When the (110) surface plane of orthorhombic Co$_4$Ni$_3$ (Immm, #71) (4.0 Å film) is calculated with r²SCAN, the work function φ is 5.0 eV. We ran HSE06 on a two-dimensional (2D) nanosheet of InSbSe$_3$ and found that its ionization potential is 5.4 eV. We ran SOGGA11 on Al substituting for Co (site 1 of 2) in Co3B2O6 (Pnnm) (1 in 12) (remark: not the ground state) and found that its net μ$_{spin}$ per cell is 32 Bohr magnetons and its largest atomic spin magnetic moment is 2.613 Bohr magnetons. When a $\mathrm{S_{i}}^{0}$ center in trigonal Pb$_6$S$_2$Se$_3$Te (P-3m1, #164) (36-atom cell, from the pure elements) is calculated with PET-MAD-S 1.6 (machine-learned potential), the formation energy E$_f$ is 1.3 eV. We ran r²SCAN on the (100) surface plane of tetragonal Y$_2$Pt$_2$In (P4/mbm, #127) (11.5 Å film) (remark: doubtful) and found that its average DOS within approximately ±0.2 eV of the Fermi level is 0.533 states/eV per atom. We ran r2SCAN+SOC on the (11-20) surface plane of hexagonal Y$_2$SnN (P6$_3$/mmc, #194) (8.7 Å film) (remark: doubtful: it includes the strain energy of another functional's geometry) and found that its γ$_{surf}$ is 1.2 J/m². We ran PET-OMat-S (machine-learned potential) on rhombohedral VFe$_4$AlSi$_2$ (R-3m, #166) and found that its single-crystal elastic constant C44 is 134.1 GPa, its Poisson's ratio from the Hill-averaged bulk and shear moduli is 0.254, its longitudinal sound velocity v$_l$ (polycrystalline) is 7.851 km/s, its transverse sound velocity v$_t$ of the polycrystalline aggregate is 4.511 km/s and its θ$_D$ from elastic constants is 671.2 K. When a $\mathrm{Ir_{Pt}}$ center in A15 Ti$_3$Pt (1 in 8) is calculated with HSE06, the average DOS within approximately ±0.4 eV of the Fermi level is 0.865 states/eV per atom. When the (100) surface plane of tetragonal ordered Hf$_{0.5}$Ti$_{1.5}$P (I4mm, #107) (7.2 Å film) is calculated with r²SCAN, the average DOS within approximately ±0.2 eV of the Fermi level is 0.986 states/eV per atom. When Au3Mg2Cu2 (I4mm) is calculated with r2SCAN+SOC, the average DOS within approximately ±0.4 eV of the Fermi level is 0.301 states/eV per atom. We ran PBEsol on the (101) surface plane of tetragonal CaIr$_2$Zn$_4$ (I4/mmm, #139) (4.1 Å film) and found that its γ$_{surf}$ is 1.5 J/m². We ran HSE06 on a $\mathrm{As_{Si}}$ center (14-fold site) in orthorhombic Ti$_2$NbSi$_6$ (C222, #21) (1 in 24) and found that its average DOS within approximately ±0.4 eV of the Fermi level is 0.231 states/eV per atom. We ran r2SCAN+rVV10 on a $\mathrm{V_{Ba}}^{0}$ center (site 2 of 2) in trigonal Ba$_3$ScFe$_2$O$_9$ (P-3m1, #164) (30-atom cell) and found that its average DOS within approximately ±0.4 eV of the Fermi level is 0.205 states/eV per atom, its spin polarization ratio near the Fermi energy is -16.08 %, its net μ$_{spin}$ per cell is 12.07 Bohr magnetons and its largest atomic spin magnetic moment is 2.481 Bohr magnetons. We ran r2SCAN+SOC on a $\mathrm{V_{Au}}^{0}$ center in tetragonal LaAu$_2$Zn$_2$ (I4/mmm, #139) (25-atom cell, from the pure elements) (remark: doubtful: it includes the strain energy of another functional's geometry) and found that its formation energy E$_f$ is 1.7 eV. We ran MACE-MPA-0 (machine-learned potential) on the (11-20) surface plane of trigonal Nb$_4$W$_2$Mo$_3$ (P-3m1, #164) (6.8 Å film) and found that its γ$_{surf}$ is 2.7 J/m². When the (100) surface plane of tetragonal HfNi$_2$Si$_2$ (I4/mmm, #139) (5.6 Å film) is calculated with PBEsol, the γ$_{surf}$ is 2.5 J/m².